beta-silicon nitride in P6$_3$/m, #176, nearest-neighbor Si$_\text{N}$–Hf$_\text{Si}$ pair, charge 0, spin 1/2, on the N site with 3 Si at a mean 1.74 Å, about C1 symmetry, nucleus: N with 4 Si at 1.80 to 2.03 Å, 2.03 Å from the atom with the most spin; HSE06; smallest-magnitude principal value of the ¹⁴N hyperfine tensor: -0.22 MHz; intermediate-magnitude principal value of the ¹⁴N hyperfine tensor: 0.58 MHz; principal ¹⁴N hyperfine coupling constant of largest magnitude: 7.60 MHz; core contribution to A$_{iso}$(¹⁴N): -1.90 MHz
sinoite (disilicon dinitride oxide), Cr$_\text{Si}$, charge 0, spin 1, about C1 symmetry, nucleus: N with 2 Si at 1.71 to 1.72 Å and 1 Cr at 1.82 Å, 1.82 Å from the atom with the most spin; HSE06; smallest-magnitude principal value of the ¹⁴N hyperfine tensor: -5.06 MHz; intermediate-magnitude principal value of the ¹⁴N hyperfine tensor: -5.23 MHz; principal ¹⁴N hyperfine coupling constant of largest magnitude: -7.02 MHz; core contribution to A$_{iso}$(¹⁴N): 0.48 MHz
h-boron nitride in P6$_3$/mmc, #194, nearest-neighbor Si$_\text{B}$–Si$_\text{B}$ pair, at the measured lattice, charge +1, spin 1/2, about C1 symmetry, nucleus: N with 2 B at 1.43 to 1.44 Å and 1 Si at 1.70 Å, 1.7 Å from the atom with the most spin; HSE06; smallest-magnitude principal value of the ¹⁴N hyperfine tensor: 15.6 MHz; intermediate-magnitude principal value of the ¹⁴N hyperfine tensor: 15.9 MHz; principal ¹⁴N hyperfine coupling constant of largest magnitude: 25.2 MHz; core contribution to A$_{iso}$(¹⁴N): -2.59 MHz
hexagonal gallium nitride, nearest-neighbor Be$_\text{i}$–Mn$_\text{Ga}$ pair, charge +2, spin 2, about Cs symmetry, nucleus: N with 1 Mn at 1.93 Å and 3 Ga at 1.97 to 1.98 Å, 1.93 Å from the atom with the most spin; HSE06; smallest-magnitude principal value of the ¹⁴N hyperfine tensor: -1.72 MHz; intermediate-magnitude principal value of the ¹⁴N hyperfine tensor: -1.78 MHz; principal ¹⁴N hyperfine coupling constant of largest magnitude: -7.28 MHz; core contribution to A$_{iso}$(¹⁴N): 1.49 MHz